First-principles data

LaEu3Po4 (Pm-3m) by r²SCAN => mixing energy relative to EuPo and LaPo in the Fm-3m structure 7.158 meV/atom, ν_VRH 0.249, polycrystalline longitudinal sound velocity 2.915 km/s, polycrystalline shear wave velocity 1.686 km/s, elastic Debye temperature θD 166.6 K